- rhombohedral ZnNi$_4$O$_8$ (R-3m): r2SCAN-L magnetic moment 0.14 μB/atom
- rhombohedral CsSbTe$_2$ (R3m), sheared by +1.2% between the [0001] and [11-20] axes: r²SCAN CBM effective mass 0.16 m0
- rhombohedral AgK$_2$Rb$_3$Sb$_2$ (R-3m): PET-OMAD-S (machine-learned potential) elastic constant C$_{44}$ 3.92 GPa, ν (Hill average) 0.286, longitudinal acoustic velocity (polycrystalline average) 2.570 km s⁻¹, aggregate shear-wave velocity V$_S$ 1.407 km s⁻¹, Debye temperature derived from elastic moduli 138.8 K
- tetragonal CuPtCo$_5$ (I4mm): HSE calculated band gap E$_g$ 0.00 eV
- tetragonal Zn$_3$Au$_5$ (P4/mmm), (001) biaxial strain, ε = +1.5%: HSE03+SOC electronic DOS in a window of about ±0.2 eV centered on the Fermi energy 0.202 states/eV per atom
- monoclinic C$_6$HF$_5$O (Cc): r2SCAN+D3(BJ) CBM effective mass 0.65 m0
- orthorhombic Ti$_4$Si$_3$O (Cmmm): BLYP (remark: doubtful: it includes the strain energy of another functional's geometry) formation energy -0.72 eV atom⁻¹
- HfSnS3Se (Pm): rev-vdW-DF2 (remark: without LO-TO splitting) maximum zone-center phonon frequency (no LO-TO splitting) 311 1/cm
- tetragonal ZnPd$_2$MgSr (I-4m2): GGA-PBEsol (remark: without LO-TO splitting) maximum zone-center phonon frequency (no LO-TO splitting) 265 1/cm
- In7GaSe4S4 (P3m1): r2SCAN+D3(BJ) harmonic mean of the directional hole effective masses 0.333 m0
- palmierite-type strontium orthovanadate, (10-10) biaxial strain, ε = +1%: r²SCAN (remark: doubtful) harmonic mean of the directional hole effective masses 2.129 m0
- monoclinic ZnC$_2$N$_2$S$_2$ (C2/c): r²SCAN formation energy 0.03 eV atom⁻¹